First-principles data

Task: estimate the LAK on r²SCAN geometries result for an O atom (bonded to 1 In, 2 Ga and 1 Zn; 2.86 Å from the defect) at an O vacancy (charge 0; the missing O was bonded to 2 Ga and 1 Zn; nearest metals Ga at 1.4 Å, Ga at 1.7 Å, Zn at 2.0 Å, Zn at 3.0 Å and In at 3.2 Å) in amorphous In-Ga-Zn-O (In:Ga:Zn = 2:1:2) (remark: such values missed their lab check; a learned potential made the glass).
Answer: ¹⁷O quadrupolar coupling constant C_Q 3.60 MHz

Q: What does r²SCAN+rVV10 give for a free-standing (101) slab of polar orthorhombic (Pca21) HfO$_{2}$ with 8 cation layers (polar axis [001], HF-covered surfaces (3 HF/36 Å² each)) (remark: not checked against measurements; includes the effect of the field from its faces' net charge; it may have no barrier to the lower form; only metastable)?
A: The slab energy in excess of the bulk crystal and free HF at 0 K, divided by the total area of both surfaces is -0.405 J/m², the energy measured from the monoclinic (P21/c) bulk and a reservoir of free HF at 0 K is -70.2 meV per cation, the mean HF uptake energy per molecule, relative to the adsorbate-free film (negative if downhill) is -2.101 eV and the relative energy (vs. this slab's lowest-energy structure found) is 71 meV per cation.